HCOOH adsorbed on the Ru(0001) surface precovered with 11.8 × 10^14 O atoms/cm², supercell area of 1.02 nm²
functional: optB88-vdW//rev-vdW-DF2
remark: the same calculation in rev-vdW-DF2 missed its lab check on clean surfaces
surface binding energy of the adsorbate, Eb (negative if bound): -0.70 eV
change in E_ads with respect to the pristine surface (positive = less strongly bound): 0.16 eV

HfCl4 on NH2-functionalized α-cristobalite SiO2(101) (4.9 NH2 per nm²), coverage 0.61 × 10¹⁴ cm⁻², molecular state
functional: RPBE-D3//r2SCAN+rVV10
remark: not checked against measurements; the surface is metastable, as it has a lower form
adsorption energy, negative when adsorption is favourable: -1.37 eV

SiH3(NiPr2) on the 2×1 Si(100) surface, each dimer half NH2- and half H-terminated, with the NH2 ends all on one side of the row, coverage 0.85 × 10¹⁴ cm⁻², molecular state
functional: r2SCAN+rVV10
remark: not checked against measurements
adsorption energy, negative when adsorption is favourable: -0.50 eV

CH3F adsorbed on amorphous HfO2 with 6.7 OH per nm², coverage 0.84 per nm², intact
functional: RPBE-D3//r2SCAN+rVV10
remark: not checked against measurements; one small patch, and a learned potential made the glass
adsorption energy, negative when adsorption is favourable: -0.42 eV

GaMe3 adsorbed on amorphous Al2O3 with 7.2 OH per nm², coverage 0.90 × 10¹⁴ cm⁻², molecular state
functional: RPBE-D3//r2SCAN+rVV10
remark: not checked against measurements; one small patch, and a learned potential made the glass; the surface is metastable, as it has a lower form; a bond of the surface opens
adsorption energy, negative when adsorption is favourable: -1.06 eV

OH on Mo(110) precovered with 0.5 ML O in threefold hollow sites, (2×1) cell, coverage 0.89 × 10¹⁴ cm⁻², molecular state
functional: RPBE
remark: not checked against measurements
adsorption energy, negative when adsorption is favourable: -3.58 eV